Task: estimate the DD-PBE0 on HSE06 geometries result for Mo substituting for Zr in monoclinic zirconium(IV) oxide (charge +1, spin 1/2, about C1 symmetry, nucleus: Zr with 7 O at 2.05 to 2.27 Å, 3.43 Å from the atom with the most spin) (remark: hardly checked against measurements for such a metal; the isotropic part is numerically unsure by about 3 MHz; the isotropic part lacks core polarization).
Answer: isotropic component of the ⁹¹Zr hyperfine tensor -15.9 MHz

Task: estimate the PBEsol on HSE06 geometries result for a pair made of Zr substituting for Y and Zr substituting for Y in cubic yttrium sesquioxide [Ia-3, No. 206] (charge -1, spin 1/2, on the Y site with 6 O at a mean 2.28 Å and the Y site with 6 O at a mean 2.28 Å, about C1 symmetry, nucleus: Zr with 6 O at 2.10 to 2.81 Å, part of the defect, 3.49 Å from the atom with the most spin) (remark: hardly checked against measurements for such a metal; much of the isotropic part may be the PAW potential's error; the isotropic part is numerically unsure by about 3 MHz; the orbital term is left out, and may be large; the isotropic part lacks core polarization).
Answer: isotropic component of the ⁹¹Zr hyperfine tensor -1.31 MHz

Task: estimate the PBEsol on HSE06 geometries result for Zr substituting for Ga in 3C-gallium monophosphide (charge -1, spin 1, about Td symmetry, nucleus: Zr with 4 P at 2.51 to 2.52 Å, part of the defect and with the most spin) (remark: hardly checked against measurements for such a metal; a mean over unlike nuclei or directions; much of the isotropic part may be the PAW potential's error; the isotropic part is numerically unsure by about 3 MHz; the orbital term is left out, and may be large; the isotropic part lacks core polarization).
Answer: isotropic component of the ⁹¹Zr hyperfine tensor 30.9 MHz

Task: estimate the PBEsol on HSE06 geometries result for a pair made of W substituting for Hf and F substituting for O in ordered Hf0.5Zr0.5O2 [Pc, No. 7] (polar orthorhombic phase, Hf and Zr in alternate (001) planes, charge 0, spin 3/2, on the O site with 2 Hf and 1 Zr at a mean 2.11 Å, about C1 symmetry, nucleus: Zr with 7 O at 2.04 to 2.25 Å, 3.35 Å from the atom with the most spin) (remark: hardly checked against measurements for such a metal; the isotropic part is numerically unsure by about 3 MHz; the isotropic part lacks core polarization).
Answer: isotropic component of the ⁹¹Zr hyperfine tensor -7.27 MHz